BiV4NaO8 (R3m)
functional: SevenNet-0 (machine-learned potential)
remark: doubtful: it relaxed to a cell whose proportions differ from the given one's by over 8%
lowest optical phonon at the zone centre (negative if imaginary): 91.97 cm⁻¹

nickel dichloride, nanosheet
functional: PW91+U
lowest optical phonon at the zone centre (negative if imaginary): 153.9 cm⁻¹

MgPb2F6 (P-3m1)
functional: PET-MAD-S 1.6 (machine-learned potential)
lowest optical phonon at the zone centre (negative if imaginary): -180.7 cm⁻¹

C15 Ni2La, biaxial ε_∥ = -3%, (001) plane
functional: PET-OMAD-S (machine-learned potential)
lowest optical phonon at the zone centre (negative if imaginary): 94.04 cm⁻¹

Sb2NAs (P-4m2)
functional: PBE
lowest optical phonon at the zone centre (negative if imaginary): -100.5 cm⁻¹

MoW3Se4Te4 (Pmm2)
functional: PET-OMat-S+D3(BJ) (machine-learned potential)
lowest optical phonon at the zone centre (negative if imaginary): 22.02 cm⁻¹

MoHfN2 (P3m1)
functional: MACE-MPA-0 (machine-learned potential)
lowest optical phonon at the zone centre (negative if imaginary): 54.88 cm⁻¹

BAlNSb (Pmm2)
functional: PBEsol
lowest optical phonon at the zone centre (negative if imaginary): 118.2 cm⁻¹

cubic strontium titanium oxide
functional: PBEsol
remark: doubtful
lowest optical phonon at the zone centre (negative if imaginary): -49.70 cm⁻¹

Nb2W (P-3m1)
functional: PBE
lowest optical phonon at the zone centre (negative if imaginary): 144.8 cm⁻¹

rock-salt zinc(II) oxide, biaxial ε_∥ = -2%, (110) plane
functional: PBE
lowest optical phonon at the zone centre (negative if imaginary): 200.5 cm⁻¹
mean electronic relative permittivity: 5.433
measured: unstrained ZnO (wurtzite, P63mc): electronic permittivity = 3.7 (298 K)

V2BiLiO7 (C2)
functional: PBEsol
lowest optical phonon at the zone centre (negative if imaginary): 92.43 cm⁻¹